Simulation summary

formula; space group; system; theory; result
Ba2MgS2BrCl; I4mm; -; r2SCAN; static dielectric constant 14
Cs2CaMgAs2; P-4m2; -; PET-OMat-S (machine-learned potential); "c44 8.76 GPa; Poisson's ratio (Hill) 0.242; polycrystalline longitudinal elastic wave velocity vl 3.006 km s⁻¹; transverse sound velocity vt of the polycrystalline aggregate 1.753 km s⁻¹; Debye temperature from elastic constants 177.3 K"
CdHg2SeTe2; P3m1; -; r2SCAN+D3(BJ); calculated energy band gap 0.0 eV
ordered Ge0.5Si0.5O2; Cmmm; at 3 GPa; PET-OMat-S (machine-learned potential); cell volume per atom 9 Å³/atom